Within PBEsol, polar Pca2₁ orthorhombic ZrO2 ((111) film, biaxial strain ε = +3%, uniform switching, spacer layer becoming polar and polar layer becoming spacer) (remark: not checked against measurements; another path to the same state is lower) is found to have a switching barrier of 63.2 meV per formula unit. Within HSE06 on r2SCAN+rVV10 geometries, wurtzite GaN with B on 8.33% of the cation sites ((0001) film at +1% biaxial strain, one quasi-random Ga44B4N48 cell, uniform polarization reversal through the layered hexagonal structure) (remark: not checked against measurements) is found to have a switching barrier of 444.8 meV per formula unit. ZrO2:(Lu,Ta) in the polar Pca2₁ phase, on 6.25% and 6.25% of cation sites respectively (zero pressure, single Zr28Lu2Ta2O64 SQS realization, lowest switching path found with all atoms free to move independently, 32 f.u.) was studied in r2SCAN (remark: not checked against measurements; its saddle is one of uniform reversal), where its switching barrier equals 35.4 meV per formula unit. Within r2SCAN+rVV10, Ca/Si co-substituted wurtzite AlN with cation-site fractions of 8.33% Ca and 8.33% Si ((0001)-oriented film at +2% epitaxial strain, biaxial, one Al40Ca4Si4N48 special quasirandom structure, uniform switching through the hexagonal layered (h-BN-type) phase) (remark: not checked against measurements) is found to have a switching barrier of 320.7 meV per formula unit, an energy of the reversed state relative to the start, with the dopants left in place of 2.6 meV per formula unit and a spontaneous polarization (half the charge switched along c) of 123.5 μC/cm².